Calculated properties

We ran DFT-PBEsol on Tl₂At₃ (I4₁/amd) and found that its ΔH_f is -0.54 eV/atom. We ran hybrid DFT (HSE06) on BiLa₄AsSb₂ (P2/m) and found that its ΔH_f is -1.52 eV/atom. When PbSnHgMgP₄ (I4̄) is calculated with DFT-PBEsol, the θ_D from the mean sound velocity is 243.4 K. We ran DFT-PBEsol on Ta₂AlLuO₈ (Imm2) and found that its ΔH_f is -3.05 eV/atom. When ordered TiTaSi₀.₂₅Ge₀.₇₅ (Amm2) (+2.4% biaxial strain in the (100) plane) is calculated with r2SCAN-L, the density of states within about 0.4 eV of the Fermi energy is 0.642 states/eV per atom, the elastic strain energy is 19.67 meV/atom and the mean in-plane stress σ_∥ (positive = tensile) is 8.042 GPa. When AlZnAuSc (F4̄3m) is calculated with hybrid DFT (HSE06), the lowest zone-center optical phonon frequency (negative if imaginary) is 104.1 cm^-1. We ran rev-vdW-DF2 on In₂SrS₄ (I422) and found that its ΔH_f is -1.10 eV/atom. When PdCaO₃ (P6₃22) is calculated with r2SCAN+D3(BJ), the lowest zone-center optical phonon frequency (negative if imaginary) is 103.5 cm^-1, the average high-frequency dielectric constant is 5.152, the n_∞ (orientational average) is 2.270 and the n_e − n_o is 0.728. When FeRuZrGe (F4̄3m) is calculated with DFT-PBEsol (remark: without LO-TO splitting), the ω_max(Γ) is 239 cm^-1. We ran r2SCAN+D3(BJ) on SnHfSSe₃ (P3m1) and found that its hole conductivity effective mass (directional harmonic mean) is 0.297 m_e. When Al₂AuNb (P4/mmm) (-1% biaxial strain in the (100) plane) is calculated with rMS-RPBEl, the density of states within about 0.2 eV of the Fermi energy is 0.344 states/eV per atom, the mean Fermi velocity ⟨v_F⟩ is 4.944 10⁵ m/s, the elastic strain energy is 2.595 meV/atom and the mean in-plane stress σ_∥ (positive = tensile) is -2.449 GPa. We ran revTPSS on D019 YMg3 (P63/mmc) and found that its density of states within about 0.2 eV of the Fermi energy is 0.833 states/eV per atom.